In-Ga-Zn oxide (amorphous, 5:1:3 metal atomic ratio), O atom (bonded to 2 In and 2 Zn; 3.15 Å from the defect) at an O vacancy holding one H (charge -1; as H on metal; the missing O was bonded to 3 In and 1 Zn; nearest metals In at 2.0 Å, In at 2.0 Å, Zn at 2.3 Å, In at 2.5 Å and In at 3.7 Å) / LAK on r²SCAN geometries (remark: such values missed their lab check; a learned potential made the glass; it may ionize in a larger cell; metals trap two of the electrons, and in HSE06 such forms are almost never as stable as charge +1; the sign means little, as η is near 1) / ¹⁷O quadrupole coupling constant (C_Q): -2.28 MHz
amorphous Ga-Zn-O with Ga:Zn = 1:1, O atom (bonded to 1 Ga and 2 Zn at 1.79 to 1.95 Å), undefected host, quenched structure no. 3 / HSE06 on r²SCAN geometries (remark: such values missed their lab check; a learned potential made the glass) / ¹⁷O quadrupole coupling constant (C_Q): 4.34 MHz
underdense amorphous InGaZnO4 of density 4.75 g/cm³, O atom (neighbours Ga at 1.82 Å (which has 4 O), Ga at 1.85 Å (4 O), In at 2.15 Å (5 O); 3.75 Å from the defect) at an O vacancy (charge +2; the missing O was bonded to 1 In, 1 Ga and 2 Zn; nearest metals Zn at 1.9 Å, Ga at 2.2 Å, In at 2.6 Å, Zn at 2.7 Å and Zn at 3.0 Å) / r2SCAN (remark: such values missed their lab check; a learned potential made the glass; includes a lasting rearrangement of the glass; the sign means little, as η is near 1) / ¹⁷O quadrupole coupling constant (C_Q): 4.55 MHz / η (EFG): 0.90
In-Ga-Zn oxide (amorphous, 2:3:1 metal atomic ratio), O atom (bonded to 1 In, 1 Ga and 2 Zn; 3.37 Å from the defect) at an O vacancy holding two H (charge +2; as one H on metal and a hydroxyl; the missing O was bonded to 1 In, 2 Ga and 1 Zn; nearest metals Ga at 1.8 Å, Ga at 2.3 Å, In at 2.4 Å, Zn at 2.8 Å and Ga at 3.4 Å) / r2SCAN (remark: such values missed their lab check; a learned potential made the glass) / ¹⁷O quadrupole coupling constant (C_Q): 0.99 MHz / η (EFG): 0.68
amorphous In-Ga-Zn oxide (In:Ga:Zn = 4:1:1), O atom (bonded to 2 In and 1 Ga at 1.89 to 2.14 Å), defect-free, quenched sample 5 / HSE06 on r²SCAN geometries (remark: such values missed their lab check; a learned potential made the glass) / ¹⁷O quadrupole coupling constant (C_Q): 5.15 MHz
amorphous In-Zn-O with In:Zn = 1:5, O atom (bonded to 1 In and 3 Zn; to 1 In and 2 Zn without the defect; 2.95 Å from the defect) at an O vacancy holding two H (charge 0; as two H on metals; the missing O was bonded to 4 Zn; nearest metals Zn at 1.9 Å, Zn at 1.9 Å, Zn at 2.3 Å, Zn at 2.4 Å and Zn at 3.1 Å) / LAK on r²SCAN geometries (remark: such values missed their lab check; a learned potential made the glass) / ¹⁷O quadrupole coupling constant (C_Q): 3.70 MHz
amorphous Ga-Zn-O with Ga:Zn = 5:1, O atom (bonded to 2 Ga and 1 Zn; 2.62 Å from the defect) at interstitial H (charge +1; as a hydroxyl; nearest metals Ga at 2.3 Å, Ga at 2.4 Å, Ga at 2.6 Å, Zn at 2.6 Å and Ga at 3.1 Å) / HSE06 on r²SCAN geometries (remark: such values missed their lab check; a learned potential made the glass) / ¹⁷O quadrupole coupling constant (C_Q): 5.09 MHz
amorphous In-Zn-O with In:Zn = 1:3, O atom (bonded to 4 Zn; 3.18 Å from the defect) at an O vacancy with one H 3.2 Å away (charge -1; as H on metal; the missing O was bonded to 4 Zn; the metals nearest to the vacant site are Zn at 1.5 Å, Zn at 1.6 Å, Zn at 2.0 Å, Zn at 2.7 Å and Zn at 3.2 Å) / LAK on r²SCAN geometries (remark: such values missed their lab check; a learned potential made the glass; it may ionize in a larger cell; metals trap two of the electrons, and in HSE06 such forms are almost never as stable as charge +1) / ¹⁷O quadrupole coupling constant (C_Q): -2.39 MHz
In-Ga-Zn oxide (amorphous, 3:2:1 metal atomic ratio), O atom (bonded to 2 In, 1 Ga and 1 Zn; 2.77 Å from the defect) at an O vacancy (charge 0; the missing O was bonded to 2 In, 1 Ga and 1 Zn; nearest metals Ga at 1.5 Å, In at 2.1 Å, In at 2.6 Å, Zn at 2.9 Å and Zn at 3.0 Å) / HSE06 on r²SCAN geometries (remark: such values missed their lab check; a learned potential made the glass) / ¹⁷O quadrupole coupling constant (C_Q): -3.99 MHz
amorphous In-Zn-O with In:Zn = 5:1, O atom (bonded to 3 In; 2.57 Å from the defect) at interstitial H (charge -1; as H on metal; nearest metals In at 1.9 Å, In at 1.9 Å, In at 2.3 Å, In at 3.0 Å and Zn at 3.6 Å) / HSE06 on r²SCAN geometries (remark: such values missed their lab check; a learned potential made the glass; usually not the lowest form at this charge) / ¹⁷O quadrupole coupling constant (C_Q): 4.74 MHz
amorphous In-Ga oxide (In:Ga = 1:5), O atom (neighbours Ga at 1.86 Å (which has 4 O), Ga at 2.00 Å (5 O), Ga at 2.05 Å (5 O), In at 2.42 Å (6 O); 2.88 Å from the defect) at interstitial H (charge -1; as H on metal; nearest metals Ga at 1.9 Å, In at 1.9 Å, Ga at 3.0 Å, Ga at 3.2 Å and Ga at 3.5 Å) / HSE06 on r²SCAN geometries (remark: such values missed their lab check; a learned potential made the glass; usually not the lowest form at this charge) / ¹⁷O quadrupole coupling constant (C_Q): 2.83 MHz / η (EFG): 0.61
amorphous In-Zn oxide (In:Zn = 1:1), O atom (bonded to 3 In at 2.05 to 2.21 Å), defect-free, quenched sample 7 / r2SCAN (remark: such values missed their lab check; a learned potential made the glass) / ¹⁷O quadrupole coupling constant (C_Q): 5.17 MHz / η (EFG): 0.25
amorphous In-Ga-O with In:Ga = 1:2, O atom (bonded to 1 In and 2 Ga; to 2 In and 2 Ga without the defect; 3.12 Å from the defect) at interstitial H (charge +1; as a hydroxyl; nearest metals Ga at 2.3 Å, In at 2.7 Å, Ga at 3.1 Å, In at 3.3 Å and Ga at 3.3 Å) / HSE06 on r²SCAN geometries (remark: such values missed their lab check; a learned potential made the glass) / ¹⁷O quadrupole coupling constant (C_Q): 3.38 MHz
amorphous In-Ga-O with In:Ga = 3:1, O atom (neighbours Ga at 1.86 Å (which has 4 O), In at 2.23 Å (5 O), In at 2.26 Å (6 O), In at 2.59 Å (6 O); 2.4 Å from the defect) at an O vacancy (charge +2; the missing O was bonded to 3 In and 1 Ga; nearest metals In at 1.9 Å, In at 2.2 Å, Ga at 2.4 Å, In at 2.6 Å and In at 3.3 Å) / LAK on r²SCAN geometries (remark: such values missed their lab check; a learned potential made the glass; the sign means little, as η is near 1) / ¹⁷O quadrupole coupling constant (C_Q): 3.06 MHz / η (EFG): 0.93
amorphous Ga-Zn-O with Ga:Zn = 1:2, O atom (bonded to 4 Zn; 3.13 Å from the defect) at interstitial H (charge -1; as a hydroxyl; nearest metals Zn at 2.3 Å, Zn at 2.4 Å, Zn at 2.4 Å, Zn at 2.7 Å and Ga at 2.9 Å) / LAK on r²SCAN geometries (remark: such values missed their lab check; a learned potential made the glass; it may ionize in a larger cell; metals trap two of the electrons, and in HSE06 such forms are almost never as stable as charge +1; includes a lasting rearrangement of the glass) / ¹⁷O quadrupole coupling constant (C_Q): 1.97 MHz
amorphous Ga2O3, O atom (bonded to 3 Ga; 3.03 Å from the defect) at an O vacancy holding one H (charge +1; as H on metal; the missing O was bonded to 3 Ga; nearest metals Ga at 1.9 Å, Ga at 2.0 Å, Ga at 2.4 Å, Ga at 2.8 Å and Ga at 3.6 Å) / LAK on r²SCAN geometries (remark: such values missed their lab check; a learned potential made the glass) / ¹⁷O quadrupole coupling constant (C_Q): 6.97 MHz